With OFR2, we obtain for LaFeIrSi2 [F222] (I-4m2 ordering) a N(E) within ~0.4 eV of EF of 0.540 states/eV per atom.
Calculations on TiMnCoSn [F-43m] with BEEF-vdW yield a c44 of 102.4 GPa, a Poisson's ratio (Hill) of 0.261, a longitudinal acoustic velocity (polycrystalline average) of 6.082 km/s, a transverse sound velocity vt of the polycrystalline aggregate of 3.457 km/s and a Debye temperature ΘD from the average sound velocity of 474.1 K.